According to r2SCAN with HSE06 band edges, Be on B's site in Mg3BN3 (P63/mmc) (remark: further charges may be stable) has a zero-phonon line energy E_ZPL for capture of an electron by the defect with charge 0 of 1.74 eV, a reorganization energy for electron capture by the q = 0 defect of 0.44 eV, an average phonon energy for electron capture in charge state 0 of 78 meV, a lower bound to the Huang-Rhys S factor for electron capture at a centre in charge state 0 of 5.7, a classical barrier for nonradiative electron capture in the 0 charge state of 0.95 eV and a free-to-bound emission peak (radiative electron capture, initial q = 0) of 1.30 eV.
At the r2SCAN with HSE06 band edges level, a vanadium substitutional on niobium in cubic double perovskite strontium aluminum niobate shows a 0–0 transition energy for hole capture starting from charge state -1 of 2.75 eV, a Franck–Condon shift for hole capture at charge -1 of 0.88 eV, a mean phonon energy of the q → q + 1 hole-capture transition with q = -1 of 77 meV, a HR factor S, lower limit (h⁺ capture, charge state -1) of 11.4, a classical hole capture barrier (q = -1) of 0.99 eV and an emission peak energy for radiative hole capture in charge state -1 of 1.87 eV.
At the r2SCAN with HSE06 band edges level, a manganese substitutional on scandium (Mn_Sc) in Sc3YSe6 (P21/m, monoclinic) (site 2e at 0.71 0.25 0.98) shows a zero-phonon line energy E_ZPL for capture of an electron by the defect with charge 0 of 0.63 eV, a reorganization energy for electron capture by the q = 0 defect of 0.41 eV, an average phonon energy for electron capture in charge state 0 of 21 meV, a lower bound to the Huang-Rhys S factor for electron capture at a centre in charge state 0 of 19.3 and a classical barrier for nonradiative electron capture in the 0 charge state of 0.03 eV.
According to r2SCAN+rVV10 with HSE06 band edges, a rhenium substitutional on tungsten (Re_W) in ordered WSe0.5S1.5 (Pm, monoclinic) (site 1b at 0.49 0.5 1.0) has a 0–0 transition energy for hole capture starting from charge state 0 of 1.00 eV, a Franck–Condon shift for hole capture at charge 0 of 0.13 eV, a mean phonon energy of the q → q + 1 hole-capture transition with q = 0 of 21 meV, a HR factor S, lower limit (h⁺ capture, charge state 0) of 6.1, a classical hole capture barrier (q = 0) of 1.51 eV and an emission peak energy for radiative hole capture in charge state 0 of 0.88 eV.
At the r2SCAN with HSE06 band edges level, a missing oxygen atom (v_O) in Rb2In2Te6O16 (P-1, triclinic) (site 2i at 0.27 0.89 0.15) (remark: further charges may be stable) shows a 0–0 transition energy for hole capture starting from charge state 0 of 2.21 eV, a Franck–Condon shift for hole capture at charge 0 of 0.90 eV, a mean phonon energy of the q → q + 1 hole-capture transition with q = 0 of 49 meV, a classical hole capture barrier (q = 0) of 0.48 eV, an emission peak energy for radiative hole capture in charge state 0 of 1.31 eV and a 300 K emission peak width (FWHM) for capture of a VBM hole by the 0 charge state of 0.57 eV.
According to r2SCAN+rVV10 with HSE06 band edges, a missing arsenic atom (v_As) in Al2Sr3As4 (C2/c, monoclinic) (site 8f at 0.16 0.08 0.57) (remark: further charges may be stable) has a 0–0 transition energy for hole capture starting from charge state 0 of 1.08 eV, a Franck–Condon shift for hole capture at charge 0 of 0.34 eV, a mean phonon energy of the q → q + 1 hole-capture transition with q = 0 of 25 meV, a HR factor S, lower limit (h⁺ capture, charge state 0) of 14.0, a classical hole capture barrier (q = 0) of 0.39 eV and an emission peak energy for radiative hole capture in charge state 0 of 0.73 eV.
According to HSE06, a fluorine substitutional on selenium (F_Se) in cristobalite-like germanium(IV) selenide (I-42d, tetragonal) has a zero-phonon line energy E_ZPL for capture of an electron by the defect with charge 0 of 1.18 eV, a reorganization energy for electron capture by the q = 0 defect of 0.70 eV, an average phonon energy for electron capture in charge state 0 of 25 meV, a lower bound to the Huang-Rhys S factor for electron capture at a centre in charge state 0 of 28.5, a classical barrier for nonradiative electron capture in the 0 charge state of 0.08 eV and a free-to-bound emission peak (radiative electron capture, initial q = 0) of 0.48 eV.
At the r2SCAN with HSE06 band edges level, a fluorine substitutional on oxygen (F_O) in corundum-type Ta2Mg4O9 (P-3c1, trigonal) (site 6f at 0.29 0 0.25) shows a 0–0 transition energy for hole capture starting from charge state 0 of 4.80 eV, a Franck–Condon shift for hole capture at charge 0 of 1.31 eV, a mean phonon energy of the q → q + 1 hole-capture transition with q = 0 of 69 meV, a HR factor S, lower limit (h⁺ capture, charge state 0) of 19.0, a classical hole capture barrier (q = 0) of 2.33 eV and an emission peak energy for radiative hole capture in charge state 0 of 3.49 eV.